- In1 N2 Sc1(010) surface [Pmmn], 9.0 Å thick: LDA conduction band minimum below the vacuum level 2.90 eV